{"compound": "ScMo2AlIn3", "space_group": "Fmm2", "method": "r²SCAN", "E_form [eV per atom]": -0.08}
{"compound": "Cu2LiS4Ta", "space_group": "P-42m", "method": "GW (G₀W₀@r²SCAN)", "calculated bandgap [eV]": 3.07}
{"compound": "AgAu8Pd2", "system": "(110) slab, ~8 Å thick, indexed on the ordered crystal's axes, outermost Au replaced by Hg", "method": "PBEsol", "vacuum work function [eV]": 4.86}
{"compound": "La4FeCuCo2Ge8", "space_group": "Cm", "method": "MACE-MPA-0 (machine-learned potential)", "V/N [Å³ per atom]": 19.9}